Calculated properties

Calculations on the (110) surface plane of ErPtSb (F-43m) (4.6 Å film) with r²SCAN yield a mean density of states in a window of roughly ±0.2 eV centred on E_F of 1.481 states/eV per atom, a spin polarization near the Fermi level of -84.44 % and a largest local magnetic moment (spin contribution) of 2.813 μ_B.
With AM05, we obtain for the (001) surface plane of Co5Ni2 (C2/m) (16.2 Å film) a mean density of states in a window of roughly ±0.2 eV centred on E_F of 1.142 states/eV per atom, a spin polarization near the Fermi level of -70.01 % and a largest local magnetic moment (spin contribution) of 1.966 μ_B.